formula, space group, system, functional, remark, result, experiment
GeIn6Sr2, P-3m1, -, MACE-MPA-0 (machine-learned potential), -, average volume per atom 28.5 Å^3/atom, -
HfTiNi2Si2, Amm2, -, DFT (PBEsol), -, formation energy -0.39 eV atom⁻¹, -
HfLi4S4, I-42m, -, DFT (PBEsol), -, "density ρ 2.907 g cm⁻³; mean NN distance 2.413 Å; unit-cell parameter a 5.961 Å; c-axis lattice parameter 10.76 Å; ⟨d_NN⟩ (Hf site, 4-fold coordination) 2.351 Å", -
CrH5Ti, Immm, -, hybrid DFT (HSE06), doubtful, spin polarisation of the electronic states near the Fermi level -50.67 %, -
CuGe2PtSr, I-4m2, -, MACE-MPA-0 (machine-learned potential), without LO-TO splitting, highest optical phonon frequency at Γ 176 cm⁻¹, -
Al2As2In3Sb3, R3m, -, DFT (r2SCAN), -, average volume per atom 30.1 Å^3/atom, -
HfN2SiZr4, P-6m2, biaxially strained by +2.4% in the (0001) plane, DFT (r2SCAN), -, average volume per atom 17.2 Å^3/atom, -
BaSrAg2P2, P-3m1, -, DFT-LDA, -, average volume per atom 23.0 Å^3/atom, -
Zn6Hg2S6TeSe, Imm2, +0.8% biaxial strain in the (001) plane, Stillinger-Weber (force field), -, total energy per atom referenced to zero strain 0.910 meV atom⁻¹; average in-plane stress (tensile positive) 0.793 GPa, -
MnNb8, Fmmm, P = 4 GPa, r²SCAN+rVV10, -, electronic DOS in a window of about ±0.2 eV centered on the Fermi energy 1.079 states/eV per atom, -
SrLa4Mg, P4/mmm, -, DFT (r2SCAN), -, lowest zone-center optical phonon frequency (negative if imaginary) 37.33 cm⁻¹, -
C2N2Se3, Pnma, P = 1 GPa, r²SCAN+D4, -, electron effective mass 0.66 m_e, -
InSe, C2/m, -0.5% biaxial strain in the (100) plane, TASK, doubtful, hole effective mass (harmonic mean over directions) 0.354 m_e, unstrained InSe (hexagonal): hole mass = 0.5 m_e (in the basal plane)
Ca2LiGe3Al4, P-4m2, -, HSE12s, -, calculated energy gap 0.00 eV, -
BaNi2Ru3, P6/mmm, -, PET-OMat-S (machine-learned potential), -, c44 57.27 GPa; VRH Poisson's ratio 0.373, -
Al2C3Mo5, R-3m, -, PET-OMat-S (machine-learned potential), -, formation energy -0.15 eV atom⁻¹, -
Cu2HfP2, P-3m1, -, PET-OMAD-S (machine-learned potential), without LO-TO splitting, highest optical phonon frequency at Γ 369 cm⁻¹, -
BaCo6As2, P4/mmm, +0.8% biaxial strain in the (001) plane, SevenNet-0 (machine-learned potential), -, total energy per atom referenced to zero strain 0.668 meV atom⁻¹; average in-plane stress (tensile positive) 0.867 GPa, -
Sb2Sc3Te, P63/mmc, "under uniaxial strain of +2% in the [1-100] direction, other dimensions fixed", DFT (r2SCAN), -, electronic DOS in a window of about ±0.4 eV centered on the Fermi energy 0.430 states/eV per atom; total energy per atom referenced to zero strain 3.406 meV atom⁻¹; σ_uniaxial (tensile > 0) 2.197 GPa, -
BeMnS2, I-42d, -, DFT (r2SCAN), -, average volume per atom 17.6 Å^3/atom, -
NbTa4Mo, C2/m, -, DFT (PBEsol), -, lowest zone-center optical phonon frequency (negative if imaginary) 110.5 cm⁻¹, -
AgAlRuTa, F-43m, -, SCAN, doubtful: it includes the strain energy of another functional's geometry, formation energy -0.17 eV atom⁻¹, -
NbSbTe, P4/nmm, -, DFT (PBEsol), -, lowest zone-center optical phonon frequency (negative if imaginary) 47.88 cm⁻¹, -
S2Se4TiZr2, P3m1, -, hybrid DFT (HSE06), -, calculated lowest direct band-gap energy E_dir 0.820 eV, -
MnO6Sc2Ti, R3, -, PET-OMat-S (machine-learned potential), -, incompressibility 157 GPa, -
InNi7O12, Im-3, -, DFT (r2SCAN), -, formation energy -1.08 eV atom⁻¹, -
FeLa2MgS6, R-3, -, DFT (PBEsol), -, average volume per atom 19.6 Å^3/atom, -
Ba2BiHgSb, Cmc21, biaxially strained by +1.5% in the (001) plane, HSE12, -, calculated lowest direct band-gap energy E_dir 0.381 eV, -
AsBiCs3Na2Rb, P3m1, -, DFT (r2SCAN), -, average volume per atom 43.2 Å^3/atom, -
Ca2O5Ti2, P4/mmm, -, DFT (PBEsol), without LO-TO splitting, highest optical phonon frequency at Γ 636 cm⁻¹, -
Hf2PtS2Se4, Cm, [001] axis strained uniaxially by -1%, rev-vdW-DF2, doubtful, hole effective mass (harmonic mean over directions) 0.406 m_e, -
BaCa5O6, C2/m, -, hybrid DFT (HSE06), -, "⟨d_NN⟩ (Ca site, 6-fold coordination) 2.449 Å", -